Calculated properties

Crystal, Symmetry, System, Theory, Remark, Result
infinite-layer FeSrO2, -, "element: O, temperature: 1200, vacancies: 2", "PET-OMat corrected by r²SCAN+U, by classical dynamics", -, "log₁₀ Dtr of O (or upper bound) at 1200 K for a vacancy fraction of 2% on its sublattice (classical MD, DFT-corrected potential) -6.54 cm²/s; logarithm of the oxygen ion conductivity (or its upper limit) at 1200 K with 2% vacancies on the oxygen sublattice -1.14 log₁₀ of S/cm"
rhombohedral Sn2K2O3(0001) surface, -, -, r²SCAN, -, γ_surf 0.29 J m-2
Pt6PdNi2, P-31m, -, r²SCAN, -, rigidity modulus 84 GPa; elastic modulus (E) 227 GPa
OsRe16MoAs42(100) surface, Cm, -, r²SCAN, -, "r2SCAN E_ads(H2, molecular) -0.58 eV"
AsO2, P21, -, r²SCAN+rVV10, -, magnetic moment per atom 0.00 μB/atom
CaSO4, I41/a, -, r²SCAN, -, magnetic moment per atom 0.00 μB/atom
WTe4O5F20, P-1, -, r²SCAN+rVV10, -, ρ 4.28 g/cm3; E_hull (compound itself excluded from the hull) 26 meV/atom; energy of cohesion 3.79 eV/atom
BeCu2SiTe4, I-4, -, HSEsol, -, formation energy -0.28 eV/atom
Cu16BiY7O32, P2, -, HSE06, -, volume per atom 10.9 Å^3/atom
Nb6Zr20CaN27, C2/m, -, r²SCAN, -, magnetic moment per atom 0.00 μB/atom
Zn9B2N8, P213, -, r²SCAN, -, ρ 5.97 g/cm3; energy of cohesion 3.48 eV/atom
SnMgSb2, I-42d, -, r²SCAN+rVV10, -, formation energy -0.19 eV/atom
V2O5, Pmmn, -, r²SCAN+rVV10, -, self-trapping energy of the electron polaron 0.14 eV; electron polaron level below the CBM 0.48 eV
B2 NiSi(111) surface, Pm-3m, no spin, r²SCAN, -, γ_surf 0.61 J m-2
TaLiTeO6, P42nm, -, GLLB-SC, -, calculated minimum direct gap minus fundamental gap from GLLB-SC 0.25 eV
AgAc2LiO4(10-1) surface, P-1, -, r²SCAN, -, ionisation energy 3.74 eV
AlSnTaO6, P42nm, "neutral O vacancy, O-rich", r²SCAN, -, defect formation enthalpy ΔHf 4.76 eV
Ga5CoO9, P-3, -, r²SCAN, -, formation energy -1.92 eV/atom
Ca5Mg4N6, C2/m, -, r²SCAN, -, rigidity modulus 43 GPa; elastic modulus (E) 112 GPa
SnAl2MgP4, Pc, -, "derived from HSE06, and from the study of doping limits (r²SCAN, against HSE06's band edges)", -, energy span from the hole-doping limit to the electron-doping limit 0.70 eV
LiBeSnPN4, Pc, interstitial H, r²SCAN, -, binding energy Eb of one inserted H atom -1.98 eV; V(host + one H atom) − V(host) 8.0 Å3; net cell magnetic moment change ΔM for one added H atom 1 μ_B
Ag16Cd7TcSi8Te8Se24, Cm, -, r²SCAN, -, volume per atom 27.0 Å^3/atom
Al2Te5, C2/m, -, r²SCAN+rVV10, -, magnetic moment per atom 0.00 μB/atom
ZrPH, P4/nmm, -, r²SCAN, -, ρ 5.28 g/cm3; E_hull (compound itself excluded from the hull) 233 meV/atom; energy of cohesion 4.73 eV/atom; D(EF) 0.23 per eV per atom
NiTb6Br10, P-1, -, r²SCAN+rVV10, 4f moments left out, magnetic moment per atom 0.00 μB/atom
ordered GeSe0.5S1.5, P2/c, -, r²SCAN+rVV10, -, magnetic moment per atom 0.00 μB/atom
CuV2O6, I-42d, (112) surface, r²SCAN, may be polar, γ_surf 0.50 J m-2
Ba6SrCuSn8O24, Amm2, -, r²SCANh, -, formation energy -2.30 eV/atom
Pt8PTe7, R3m, -, r²SCAN, -, magnetic moment per atom 0.00 μB/atom
La2BC(10-2) surface, P21/m, -, r²SCAN, -, E_vac − EF 2.67 eV
Al4InZnAs5Te, Pmc21, -, r²SCAN, -, bulk modulus B0 67 GPa
ordered Pt3In0.5Al0.5(112) surface, P4/mmm, -, RPBE, -, hydrogen adsorption energy calculated with the RPBE functional -0.48 eV